| Formula | Symmetry | System | Theory | Remark | Result |
|---|---|---|---|---|---|
| Mg<sub>2</sub>Y<sub>3</sub> | P4/mmm, #123 | - | DFT-r2SCAN | - | computed VBM–CBM gap 0.00 eV |
| Zr<sub>3</sub>TiVN<sub>5</sub> | Imm2, #44 | (010) face, 8.9 Å film | DFT-HSE06 | not the ground state | work function φ 2.22 eV |
| NaLiBe<sub>2</sub>As<sub>2</sub> | P-3m1, #164 | - | DFT-PBEsol | - | V/N 16.7 A^3/atom |
| ordered Sn<sub>0.5</sub>Ge<sub>0.5</sub>Se | P2<sub>1</sub>/m, #11 | sheet, 1 layer | HISS | - | computed VBM–CBM gap 1.84 eV |
| CeY<sub>2</sub>In<sub>3</sub> | P4/mmm, #123 | - | DFT-PBEsol | doubtful | total magnetic moment per atom 0.09 μB per atom |
| La3Ru2Sn7 | P2/m | - | HSE12s | - | electronic density of states near the Fermi level (within about 0.4 eV) 0.503 states/eV per atom |
| ordered AlAs<sub>0.25</sub>Sb<sub>0.75</sub> | P3m1, #156 | - | PBEsol+D3(BJ) | doubtful: the gap is so narrow that the bands may be inverted | reciprocal of the direction-averaged inverse hole effective mass 0.209 mₑ |
| NaHgF<sub>3</sub> | R3c, #161 | - | DFT (LDA) | - | conduction-band effective mass 0.46 mₑ |
| Ti<sub>8</sub>C<sub>3</sub>N<sub>2</sub> | C2/m, #12 | neutral vacancy on the Ti sublattice (next to 2 C and 1 N), 26-atom cell, from the pure elements | DFT-r2SCAN | - | energy of formation 3.94 eV |
| ZrVTe<sub>4</sub> | - | sheet | DFT-r2SCAN | - | electronic density of states near the Fermi level (within about 0.4 eV) 0.459 states/eV per atom; electron spin polarization in an energy window around E<sub>F</sub> 58.86 %; maximum site-projected spin moment 1.828 μ_B |
| Co2NiAl3 | P4/mmm | neutral Al vacancy (next to 4 Co and 4 Ni), 24-atom cell | DFT-HSE06 | - | electronic density of states near the Fermi level (within about 0.4 eV) 0.249 states/eV per atom |
| YScN<sub>2</sub> | C2/m, #12 | neutral antisite Y on the Sc sublattice (site 2 of 2), 32-atom cell, from the pure elements | MACE-MPA-0+D3(BJ) (machine-learned potential) | - | energy of formation 0.48 eV |